Computed values

MoBi14YAs8S12 (Cm, monoclinic) | r²SCAN+rVV10 | mean atomic volume 26.0 Å3/atom
Pa2U2Hf5P10 (P-1), (010) surface | r²SCAN | vacuum work function 4.09 eV
Sr4ThC9 (Im-3m) | r²SCAN | formation energy from the elements -0.17 eV atom⁻¹
La2NdCuAl2O9 (P2/c) | r²SCAN (remark: 4f moments left out) | total magnetic moment per atom 0.00 μB/atom
BeAgLiGeS4 (I-4, tetragonal) | HSE06 | calculated min. direct gap 3.53 eV | calculated electronic band gap Eg with SOC included 3.30 eV | theoretical density 3.53 g/cc | energy above the convex hull of competing phases -3 meV atom⁻¹
Ir-Pt-Sn compound IrPtSn4 (P4/mmm, tetragonal) | r²SCAN | formation energy from the elements -0.40 eV atom⁻¹
SiPoO4 (I41/amd) | r²SCAN | modulus of rigidity (G) 67 GPa | Young's modulus E 178 GPa
Hf16Mg15GeN32 (P-4m2, tetragonal) | r²SCANh | total magnetic moment per atom 0.00 μB/atom
KSr2ScCu2Zn2 (P-6m2) | r²SCAN+rVV10 | mean atomic volume 30.5 Å3/atom
AgGa11O17 (Cmcm) | r²SCAN | formation energy from the elements -1.95 eV atom⁻¹
yttrium manganese tungsten oxide (YMnWO6) (Pna21, orthorhombic) | r²SCAN | overpotential for water oxidation to O₂ 0.76 V | reaction free energy of the OH* → O* step 1.99 eV | free energy of adsorption ΔG_ads of OH 1.00 eV | abs(ΔG_O* − ΔG_OH* − 1.6 eV) 0.39 eV
K2CuV2O8 (Pc, monoclinic) | r²SCAN+U | mean atomic volume 16.1 Å3/atom